Calculated properties

rev-vdW-DF2 gives Ir(CO) on the Al/Ir-terminated (110) surface of IrAl at an initial Al(CH₃) coverage of 6.8 nm⁻² (A = 1.02 nm²) a net Bader charge on the adsorbate of -2.80 e, a work function change on adsorption of 0.97 eV and a highest harmonic wavenumber of the adsorbate of 1939 cm-1.
r2SCAN+rVV10 predicts that the reaction Mg(Me2amd)* + F* + H(Me2amd)(g) → Mg(Me2amd)2* + HF(g) (Me2amd = N,N'-dimethylacetamidinate) at a top Mg atom (originally bonded to 5 F) on MgF₂ (110) (cell area 1.58 nm²) (remark: not checked against measurements; a state may be metastable; crowded by its periodic images) has a reaction energy of the ligand's uptake of 1.82 eV.
r2SCAN+rVV10//rev-vdW-DF2 predicts that the reaction Mo((CH3)3CN)2(N(CH3)2)2* → Mo((CH3)3CN)(N(CH3)2)2* + (CH3)3CN* on Mo(110) precovered with 4.6 CO per nm² (1.75 nm² cell) (remark: the same calculation in rev-vdW-DF2 missed its lab check on clean surfaces' barriers; any barrier to entering the layer is left out) has an energy of the transition state relative to the gas-phase reactant of -4.46 eV.
PBEsol gives polar orthorhombic (Pca21) Hf₀.₅Zr₀.₅O₂ with Zn on 3.12% of the cation sites and compensating vacancies on 1.56% of the O sites (Zr₁₆Hf₁₅ZnO₆₃ SQS supercell, one configuration, matched to the polar phase's (111) plane at 0% biaxial strain, own lowest-energy orientation) (remark: not checked against measurements) an energy relative to the polar Pca21 film of 0.0 meV per formula unit.